{"formula": "SnHgCuAgTe₄", "sg": "I-4", "case": "(1 1 4)-oriented surface", "xc": "DFT (r2SCAN)", "surface formation energy [J/m^2]": 0.3}
{"formula": "Cu₄KSe₂", "sg": "R-3m", "case": "(01-12)-oriented surface", "xc": "DFT (r2SCAN)", "surface formation energy [J/m^2]": 0.2}
{"formula": "Ca2TiO4", "sg": "I4/mmm", "case": "(101) surface", "xc": "r²SCAN+rVV10", "remark": "perhaps lowered by a distortion", "surface formation energy [J/m^2]": 1.2}
{"formula": "Zn₃K₂O₄", "sg": "C2/c", "case": "(2 0 -1)-oriented surface", "xc": "DFT (r2SCAN)", "surface formation energy [J/m^2]": 0.7}
{"formula": "Au₂La₅", "sg": "C2/c", "case": "(3 0 -1)-oriented surface", "xc": "DFT (r2SCAN)", "surface formation energy [J/m^2]": 0.9}
{"formula": "RhRuCe", "sg": "Imma", "case": "(1 1 0)-oriented surface", "xc": "DFT (r2SCAN)", "surface formation energy [J/m^2]": 1.4}
{"formula": "ZrS", "sg": "P4/nmm", "case": "(0 0 1)-oriented surface", "xc": "DFT (r2SCAN)", "surface formation energy [J/m^2]": 0.3}
{"formula": "Au₂Pt₂Mg₇", "sg": "Imm2", "case": "(1 1 2)-oriented surface", "xc": "DFT (r2SCAN)", "surface formation energy [J/m^2]": 1.1}
{"formula": "Ba₄P₂O", "sg": "Cmce", "case": "(1 1 0)-oriented surface", "xc": "r²SCAN+rVV10", "surface formation energy [J/m^2]": 0.7}
{"formula": "Li₃Sb₁₇S₂₇", "sg": "P1", "case": "(-1 1 3)-oriented surface", "xc": "r²SCAN+rVV10", "surface formation energy [J/m^2]": 0.3}
{"formula": "ZnMg₂S₃", "sg": "Fdd2", "case": "(1 3 2)-oriented surface", "xc": "DFT (r2SCAN)", "surface formation energy [J/m^2]": 0.6}
{"formula": "PtGa15Ge4Sb8Te4", "sg": "Cm", "case": "(51-1) surface", "xc": "r²SCAN+rVV10", "surface formation energy [J/m^2]": 0.7}
{"formula": "Nd2CuSn6", "sg": "Cmmm", "case": "(151) surface", "xc": "DFT (r2SCAN)", "surface formation energy [J/m^2]": 0.8}
{"formula": "Rh2As", "sg": "Pnma", "case": "(101) surface", "xc": "DFT (PBEsol)", "surface formation energy [J/m^2]": 1.6}
{"formula": "alpha-Pt₂Si", "case": "(2 1 3)-oriented surface", "xc": "DFT (r2SCAN)", "surface formation energy [J/m^2]": 1.5}
{"formula": "W₈Ba₇KO₃₂", "sg": "I-4", "case": "(0 0 1)-oriented surface", "xc": "DFT (r2SCAN)", "surface formation energy [J/m^2]": 0.4}
{"formula": "ZnNb₈", "sg": "I4/mmm", "case": "(3 1 0)-oriented surface", "xc": "DFT (r2SCAN)", "surface formation energy [J/m^2]": 2.3}
{"formula": "LaLi₃P₂", "sg": "P-3m1", "case": "(01-11)-oriented surface", "xc": "DFT (r2SCAN)", "surface formation energy [J/m^2]": 0.7}
{"formula": "Sc3AsTe2", "sg": "R-3m", "case": "(01-18) surface", "xc": "r²SCAN+rVV10", "surface formation energy [J/m^2]": 0.9}
{"formula": "Zn₄CdTe₄S", "sg": "Imm2", "case": "(1 5 2)-oriented surface", "xc": "DFT (r2SCAN)", "surface formation energy [J/m^2]": 0.3}
{"formula": "SnCu₂TeS₂", "sg": "Cmc2₁", "case": "(0 0 1)-oriented surface", "xc": "DFT (r2SCAN)", "surface formation energy [J/m^2]": 0.3}
{"formula": "Sc4NiGe8", "sg": "Pmm2", "case": "(113) surface, no spin", "xc": "DFT (r2SCAN)", "surface formation energy [J/m^2]": 1.1}
{"formula": "CuPd₂Zr", "sg": "Pmmn", "case": "(1 0 0)-oriented surface", "xc": "DFT (r2SCAN)", "surface formation energy [J/m^2]": 1.7}
{"formula": "Sc₇MnY₈O₂₄", "sg": "P-1", "case": "(0 2 -3)-oriented surface", "xc": "DFT (r2SCAN)", "surface formation energy [J/m^2]": 1.3}
{"formula": "Cu₉KSi₄", "sg": "I4/mcm", "case": "(1 1 0)-oriented surface", "xc": "DFT (r2SCAN)", "surface formation energy [J/m^2]": 1.3}
{"formula": "GaZnTi₂", "sg": "P4/mmm", "case": "(0 0 1)-oriented surface", "xc": "DFT (r2SCAN)", "surface formation energy [J/m^2]": 2.2}
{"formula": "ScKS₂", "sg": "R-3m", "case": "(10-11)-oriented surface", "xc": "r²SCAN+rVV10", "surface formation energy [J/m^2]": 0.7}
{"formula": "InNaS₂", "sg": "R-3m", "case": "(21-34)-oriented surface", "xc": "DFT (r2SCAN)", "surface formation energy [J/m^2]": 0.5}
{"formula": "PbY₂O", "sg": "I-42d", "case": "(1 1 0)-oriented surface", "xc": "DFT (r2SCAN)", "surface formation energy [J/m^2]": 0.7}
{"formula": "AlAg₂Sr₂", "sg": "Fdd2", "case": "(1 1 0)-oriented surface", "xc": "DFT (r2SCAN)", "surface formation energy [J/m^2]": 0.7}
{"formula": "PtMgSi", "sg": "Pnma", "case": "(1 1 2)-oriented surface", "xc": "DFT (r2SCAN)", "surface formation energy [J/m^2]": 1.2}
{"formula": "BaAgIn4", "sg": "Cmcm", "case": "(130) surface", "xc": "DFT (r2SCAN)", "surface formation energy [J/m^2]": 0.6}